First-principles data

formula  case  theory  In-F distance [angstrom]  d(In–OH) [angstrom]  d(In–OH2) [angstrom]
[InF3(OH)(H2O)2]⁻ in aqueous solution  six-coordinate octahedral, total spin 0  B3LYP-D4/C-PCM with no outer waters  2.083  2.094  2.352